Computed values

compound & space group & case & experiment & theory & remark & result \\
\hline
ZrMoP & P-62m, No. 189 & - & - & PBEsol & - & unit-cell edge length a 6.881 Å; length of lattice vector c 3.416 Å; volumetric mass density 7.756 g/cm^3; average nearest-neighbour interatomic distance 2.564 Å; shortest bond length from Zr to its first coordination sphere 2.701 Å; largest Zr–ligand distance in the first coordination shell 2.973 Å \\
Sc2AlN3 & I-4m2, No. 119 & - & - & GW (G0W0@PBE) & - & calculated bandgap energy 3.17 eV \\
TaNbV2O10 & Pm, No. 6 & - & - & PBE & - & calculated bandgap energy 1.52 eV \\
NbTi3O8 & C222, No. 21 & - & - & PBE & - & formation energy per atom -2.93 eV atom⁻¹ \\
Cu3Al3N2F6 & P-4m2 & at 8 GPa & - & PBE & doubtful: the gap is so narrow that the bands may be crossed or inverted & calculated bandgap energy 0.11 eV \\
SnSi2 & Fm-3m & - & - & PET-MAD-S 1.6 (machine-learned potential) & - & relative energy E_rel (reference: P3m1 structure) 735.6 meV atom⁻¹ \\
FeRu & P4/nmm & - & - & MACE-MPA-0 (machine-learned potential) & - & bulk modulus 215 GPa \\
LaSc2RuO6 & R3, No. 146 & - & - & vdW-DF-cx & - & magnetization M 0.10 μB per atom \\
Fe2CoPt & Amm2, No. 38 & -1.5% uniaxial strain along [001] & - & EAM (force field) & - & energy difference ΔE with respect to the unstrained lattice 0.204 meV atom⁻¹; tension-positive uniaxial stress -0.298 GPa \\
holmium antimonide & Fm-3m, No. 225 & - & - & r2SCAN & - & magnetization M 1.98 μB per atom \\
GeSi2 & P-3m1, No. 164 & -3.6% biaxial strain in the (0001) plane & - & Tersoff (force field) & - & energy difference ΔE with respect to the unstrained lattice 36.27 meV atom⁻¹; average in-plane stress (tensile positive) -8.030 GPa \\
ordered ZrS1.5Se0.5 & P3m1, No. 156 & - & - & PBE+D3(BJ) & - & stiffness matrix element C13 9.14 GPa; stiffness matrix element C33 46.21 GPa; stiffness matrix element C44 12.89 GPa \\
InNaO & P4/mmm, No. 123 & +0.75% biaxial strain in the (110) plane & - & PET-MAD-S 1.6 (machine-learned potential) & - & average volume per atom 16.5 Å3/atom \\
ST12 germanium & - & +1.2% uniaxial strain along [110] & - & GFN1-xTB (tight binding) & - & energy difference ΔE with respect to the unstrained lattice 0.911 meV atom⁻¹; tension-positive uniaxial stress 1.086 GPa \\
epsilon-iron monosilicide & P2_13, No. 198 & - & band gap 0.06 eV (ε, B20) & GW (G0W0@PBE) & doubtful: the step to a band edge, which was taken from another method's bands, may not hold here & calculated bandgap energy 0.21 eV \\
AgScF4 & P4/mmm, No. 123 & at 16 GPa & - & PBEsol & - & unit-cell edge length a 3.744 Å; length of lattice vector c 6.040 Å; volumetric mass density 4.488 g/cm^3; average nearest-neighbour interatomic distance 2.058 Å; shortest bond length from F to its first coordination sphere 1.872 Å; largest F–ligand distance in the first coordination shell 1.934 Å \\
ordered TiSe0.25S1.75 & - & 2D sheet, +1.5% uniaxial strain along a shortest lattice vector & - & HSEsol & doubtful: the cells may differ in a second way, such as a distortion that only some of them made, so their differences needn't come from the stated change & ionization potential 5.99 eV \\
TiSiC2 & P3m1, No. 156 & +3% biaxial strain in the (0001) plane, other dimensions held & - & PBEsol & - & static dielectric constant ε0 19.9 \\
ordered Sn0.5Ge0.5 & P3m1, No. 156 & on the lattice of InSn & - & LDA & - & calculated bandgap energy 0.00 eV \\
YInAlN3 & P3m1, No. 156 & - & - & PET-OMat-S (machine-learned potential) & - & bulk modulus 171 GPa \\
TaCu & R-3m & - & - & r2SCAN & - & density of states within about 0.2 eV of the Fermi energy 0.709 states/eV per atom; avg. Fermi velocity vF 5.762 10⁵ m/s \\
beta-germanium nitride & P6_3/m, No. 176 & - & a = 8.038, c = 3.074 Å (β); Ge3N4 (rhombohedral, R-3): density 5.25 g/cm³ (pycnometry) & PBE & - & unit-cell edge length a 8.122 Å; length of lattice vector c 3.111 Å; volumetric mass density 5.118 g/cm^3; average nearest-neighbour interatomic distance 1.852 Å; shortest bond length from N to its first coordination sphere 1.850 Å; largest N–ligand distance in the first coordination shell 1.863 Å \\
rutile TiO2 & P42/mnm & -1% uniaxial strain along [001] & - & Buckingham (force field) & - & energy difference ΔE with respect to the unstrained lattice 1.169 meV atom⁻¹; tension-positive uniaxial stress -3.706 GPa \\
TaVO5 & P2/m, No. 10 & at 5 GPa & - & HSE06 & - & calculated bandgap energy 1.63 eV \\
Si5C3Ge2 & I-4m2, No. 119 & - & - & PBE & - & unit-cell edge length a 3.373 Å; length of lattice vector c 24.87 Å; volumetric mass density 3.776 g/cm^3; average nearest-neighbour interatomic distance 2.064 Å; shortest bond length from C to its first coordination sphere 1.962 Å; largest C–ligand distance in the first coordination shell 1.973 Å \\
Ge3C & P3m1, No. 156 & +1.2% biaxial strain in the (10-10) plane & - & PET-OMAD-S (machine-learned potential) & - & average volume per atom 17.1 Å3/atom \\
SnSc2S2Te2 & I-4m2 & - & - & PBE & - & volumetric mass density 4.666 g/cm^3; average nearest-neighbour interatomic distance 2.707 Å; unit-cell edge length a 5.917 Å; length of lattice vector c 10.73 Å; mean first-shell distance ⟨R⟩ for the Sc site 2.823 Å \\
PbGeSi14 & P-4m2, No. 115 & - & - & GFN1-xTB (tight binding) & - & average volume per atom 23.1 Å3/atom \\
In2AlP3 & P-3m1 & - & - & PBE & doubtful: it includes the strain energy of another functional's geometry & formation energy per atom -0.10 eV atom⁻¹ \\
Co2Ni2Cu & R-3m & - & - & PBEsol & - & formation energy per atom 0.05 eV atom⁻¹ \\
A15 Mo3Sn & - & - & - & PBEsol & - & average volume per atom 16.2 Å3/atom \\
GeSi7 & R3m & - & - & LDA & - & CBM effective mass 0.26 mₑ \\